{"compound": "monoclinic Co2V2O7 (cobalt vanadium oxide)", "space_group": "P21/c", "method": "r²SCAN+U", "energy of formation [eV per atom]": -2.01}
{"compound": "cubic DyCu6O8Cl", "space_group": "Fm-3m", "method": "DFT-r2SCAN", "energy of formation [eV per atom]": -1.29}
{"compound": "tetragonal intermetallic Y5Zn2In", "space_group": "I4/mcm", "method": "DFT-r2SCAN", "energy of formation [eV per atom]": -0.37}
{"compound": "LaHfTaIr2", "space_group": "I-4m2", "method": "DFT-r2SCAN", "energy of formation [eV per atom]": -0.80}
{"compound": "hexagonal intermetallic LiRhCu6", "space_group": "P-6m2", "method": "DFT-r2SCAN", "energy of formation [eV per atom]": -0.03}
{"compound": "orthorhombic ScHfGaGe3 (scandium hafnium gallium germanide)", "space_group": "Amm2", "method": "DFT-r2SCAN", "energy of formation [eV per atom]": -0.54}
{"compound": "monoclinic TlPuSbO6", "space_group": "Cm", "method": "DFT-r2SCAN", "energy of formation [eV per atom]": -1.89}
{"compound": "rhombohedral CsRb(BH4)2", "space_group": "R-3m", "method": "DFT-r2SCAN", "energy of formation [eV per atom]": -0.46}
{"compound": "monoclinic Y4SbPTe2", "space_group": "P2/m", "method": "r²SCAN+rVV10", "energy of formation [eV per atom]": -1.65}
{"compound": "tetragonal intermetallic LaCu2Sn2", "space_group": "I4/mmm", "method": "DFT-r2SCAN", "energy of formation [eV per atom]": -0.48}
{"compound": "trigonal Fr4Ag6S5 (francium silver sulfide)", "space_group": "P31m", "method": "r²SCAN+rVV10", "energy of formation [eV per atom]": -0.64}
{"compound": "monoclinic RbPH2", "space_group": "C2/c", "method": "DFT-r2SCAN", "energy of formation [eV per atom]": -0.36}
{"compound": "tetragonal CuZnSi4O10", "space_group": "P4/ncc", "method": "r²SCAN+U", "energy of formation [eV per atom]": -2.60}
{"compound": "tetragonal CaLaPd5As2 (calcium lanthanum palladium arsenide)", "space_group": "P4/mmm", "method": "DFT-r2SCAN", "energy of formation [eV per atom]": -0.84}
{"compound": "Y2MgIr3Ga4", "space_group": "P-4m2", "method": "DFT-r2SCAN", "energy of formation [eV per atom]": -0.71}
{"compound": "orthorhombic intermetallic CaMg2Pt", "space_group": "Cmcm", "method": "DFT-r2SCAN", "energy of formation [eV per atom]": -0.68}
{"compound": "cubic Co2VSi (cobalt vanadium silicide)", "space_group": "Fm-3m", "method": "DFT-r2SCAN", "energy of formation [eV per atom]": -0.47}
{"compound": "monoclinic intermetallic Ba5La", "space_group": "Cm", "method": "DFT-r2SCAN", "energy of formation [eV per atom]": 0.04}
{"compound": "orthorhombic TlEuBr3 (thallium europium bromide)", "space_group": "Cmcm", "method": "r²SCAN+rVV10", "energy of formation [eV per atom]": -1.76}
{"compound": "cubic BaRu4P12 (barium ruthenium phosphide)", "space_group": "Im-3", "method": "DFT-r2SCAN", "energy of formation [eV per atom]": -0.67}
{"compound": "monoclinic Ca8Cr3N8 (calcium chromium nitride)", "space_group": "C2/m", "method": "DFT-r2SCAN", "energy of formation [eV per atom]": -1.01}
{"compound": "hexagonal CaRu6As4 (calcium ruthenium arsenide)", "space_group": "P-6m2", "method": "DFT-r2SCAN", "energy of formation [eV per atom]": -0.40}
{"compound": "tetragonal YNbSi (yttrium niobium silicide)", "space_group": "P4/nmm", "method": "DFT-r2SCAN", "energy of formation [eV per atom]": -0.72}
{"compound": "orthorhombic Sc2PoS2", "space_group": "Immm", "method": "r²SCAN+rVV10", "energy of formation [eV per atom]": -1.81}
{"compound": "orthorhombic intermetallic Nb3Mn", "space_group": "Immm", "method": "DFT-r2SCAN", "energy of formation [eV per atom]": 0.07}
{"compound": "trigonal ScCrNbO6 (scandium chromium niobium oxide)", "space_group": "P-31c", "method": "r²SCAN+U", "energy of formation [eV per atom]": -2.90}
{"compound": "Ca4Ta2O9", "space_group": "P21/c", "method": "DFT-r2SCAN", "energy of formation [eV per atom]": -3.34}
{"compound": "Sr2LaMg2In2", "space_group": "R-3m", "method": "DFT-r2SCAN", "energy of formation [eV per atom]": -0.39}
{"compound": "hexagonal intermetallic Gd2RhAl3", "space_group": "P63/mmc", "method": "DFT-r2SCAN", "energy of formation [eV per atom]": -0.74}
{"compound": "tetragonal In3SbSe2", "space_group": "I4/mmm", "method": "r²SCAN+rVV10", "energy of formation [eV per atom]": -0.44}
{"compound": "rhombohedral intermetallic Ca2Rh3Zn", "space_group": "R-3m", "method": "DFT-r2SCAN", "energy of formation [eV per atom]": -0.50}
{"compound": "tetragonal YMn4P2 (yttrium manganese phosphide)", "space_group": "P42/mnm", "method": "DFT-r2SCAN", "energy of formation [eV per atom]": -0.75}